With r2SCAN meta-GGA, we obtain for Bi10Mo3O24 (C2) a minimum Mo–O interatomic distance of 1.77 Å and a minimum Bi–O interatomic distance of 2.08 Å.
Calculations on monoclinic Os₃Rb₂O₅Cl₇ (C2/c) with r2SCAN meta-GGA yield a minimum Os–O interatomic distance of 1.84 Å, a minimum Os–Cl interatomic distance of 2.37 Å and a minimum Rb–Cl interatomic distance of 3.15 Å.
With r2SCAN meta-GGA, we obtain for La3Au4Ge4 (Immm) a nearest-neighbour spacing d(Ge–Ge) of 2.55 Å, a minimum Au–Ge interatomic distance of 2.61 Å, a minimum La–Au interatomic distance of 3.19 Å and a minimum La–Ge interatomic distance of 3.20 Å.
Calculations on monoclinic dibismuth tetroxide (C2/c) with r2SCAN meta-GGA yield a minimum Bi–O interatomic distance of 2.09 Å.
With r2SCAN meta-GGA, we obtain for Ba2Ir3O9 (I23) a minimum Ir–O interatomic distance of 1.95 Å and a minimum Ba–O interatomic distance of 2.62 Å.
Calculations on monoclinic ordered ZnSiAs₀.₅P₁.₅ (C2) with r2SCAN meta-GGA yield a minimum Si–P interatomic distance of 2.26 Å, a minimum Si–As interatomic distance of 2.35 Å and a minimum Zn–P interatomic distance of 2.36 Å.
With r2SCAN+rVV10, we obtain for monoclinic Ba₄PN (P2/m) a minimum Ba–N interatomic distance of 2.78 Å and a minimum Ba–P interatomic distance of 3.10 Å.
Calculations on rhombohedral La₄P₂Se (R3̄m) with r2SCAN+rVV10 yield a minimum La–P interatomic distance of 2.95 Å and a minimum La–Se interatomic distance of 3.09 Å.
Calculations on triclinic CoAgPO₄ (P1̄) with r2SCAN+U yield a minimum P–O interatomic distance of 1.52 Å, a minimum Co–O interatomic distance of 2.00 Å and a minimum Ag–O interatomic distance of 2.22 Å.
Calculations on monoclinic Zr₄Sc₅N₁₀ (C2/m) with r2SCAN meta-GGA yield a minimum Sc–N interatomic distance of 2.15 Å and a minimum Zr–N interatomic distance of 2.15 Å.
Calculations on cubic ordered Hg₀.₁₂₅Cd₀.₈₇₅Te (F4̄3m) with r2SCAN+rVV10 yield a minimum Cd–Te interatomic distance of 2.82 Å and a minimum Hg–Te interatomic distance of 2.83 Å.
Calculations on tetragonal SnRhCrO₆ (P4₂nm) with r2SCAN meta-GGA yield a minimum Cr–O interatomic distance of 1.91 Å, a minimum Rh–O interatomic distance of 1.95 Å and a minimum Sn–O interatomic distance of 2.03 Å.
Calculations on xanthoconite (silver orthothioarsenite) with r2SCAN meta-GGA yield a minimum As–S interatomic distance of 2.26 Å and a minimum Ag–S interatomic distance of 2.47 Å.
With r2SCAN meta-GGA, we obtain for rock-salt holmium monoselenide a minimum Ho–Se interatomic distance of 2.85 Å.
With r2SCAN+rVV10, we obtain for Bi3SCl7 (P3m1) a minimum Bi–S interatomic distance of 2.69 Å and a minimum Bi–Cl interatomic distance of 2.73 Å.
Calculations on monoclinic RhSeBr (C2/m) with r2SCAN+rVV10 yield a minimum Rh–Se interatomic distance of 2.42 Å and a minimum Rh–Br interatomic distance of 2.61 Å.
Calculations on CrB-type nickel monoboride with r2SCAN meta-GGA yield a nearest-neighbour spacing d(B–B) of 1.78 Å and a minimum Ni–B interatomic distance of 2.09 Å.
Calculations on monoclinic Ba₅Bi₂O₁₁ (C2) with r2SCAN meta-GGA yield a nearest-neighbour spacing d(O–O) of 1.50 Å, a minimum Bi–O interatomic distance of 2.04 Å and a minimum Ba–O interatomic distance of 2.51 Å.
With r2SCAN meta-GGA, we obtain for monoclinic ordered BeGeAs₀.₅P₁.₅ (C2) a minimum Be–P interatomic distance of 2.17 Å, a minimum Be–As interatomic distance of 2.25 Å and a minimum Ge–P interatomic distance of 2.33 Å.
With r2SCAN+U+rVV10, we obtain for monoclinic MnTl₂Br₂Cl₂ (C2/m) a minimum Mn–Cl interatomic distance of 2.46 Å, a minimum Mn–Br interatomic distance of 2.75 Å and a minimum Tl–Cl interatomic distance of 3.05 Å.
Calculations on SrCaCuZn (R3m) with r2SCAN+rVV10 yield a minimum Cu–Zn interatomic distance of 2.47 Å, a minimum Ca–Zn interatomic distance of 3.08 Å and a minimum Sr–Cu interatomic distance of 3.25 Å.
With r2SCAN meta-GGA, we obtain for double perovskite strontium iron molybdenum oxide (I4/m) a minimum Mo–O interatomic distance of 1.94 Å, a minimum Fe–O interatomic distance of 2.02 Å and a minimum Sr–O interatomic distance of 2.63 Å.
Calculations on monoclinic GaV₈C₄ (C2/m) with r2SCAN meta-GGA yield a minimum V–C interatomic distance of 2.00 Å and a minimum V–Ga interatomic distance of 2.74 Å.
With r2SCAN meta-GGA, we obtain for trigonal CaAs₂O₆ (P3̄1m) a minimum As–O interatomic distance of 1.84 Å and a minimum Ca–O interatomic distance of 2.37 Å.
Calculations on tetragonal AgKSe (P4/nmm) with r2SCAN+rVV10 yield a minimum Ag–Se interatomic distance of 2.79 Å and a minimum K–Se interatomic distance of 3.29 Å.
With r2SCAN meta-GGA, we obtain for BiInO2 (P63/mmc) a minimum In–O interatomic distance of 2.21 Å and a minimum Bi–O interatomic distance of 2.38 Å.
With r2SCAN meta-GGA, we obtain for cubic strontium hafnium oxide (Pm3̄m) a minimum Hf–O interatomic distance of 2.06 Å and a minimum Sr–O interatomic distance of 2.91 Å.
Calculations on β-gallium sesquioxide with r2SCAN meta-GGA yield a minimum Ga–O interatomic distance of 1.83 Å.
Calculations on Ag3In(PO4)2 (C2/m) with r2SCAN meta-GGA yield a minimum P–O interatomic distance of 1.52 Å, a minimum In–O interatomic distance of 2.14 Å and a minimum Ag–O interatomic distance of 2.20 Å.
Calculations on In7AlAs8 (F-43m) with r2SCAN+rVV10 yield a minimum Al–As interatomic distance of 2.50 Å and a minimum In–As interatomic distance of 2.61 Å.
With r2SCAN meta-GGA, we obtain for tetragonal In₅Y₄La (P4/mmm) a minimum Y–In interatomic distance of 3.24 Å and a minimum La–In interatomic distance of 3.43 Å.
With r2SCAN+rVV10, we obtain for monoclinic TaSnSe₄ (C2/m) a minimum Ta–Se interatomic distance of 2.58 Å and a minimum Sn–Se interatomic distance of 2.73 Å.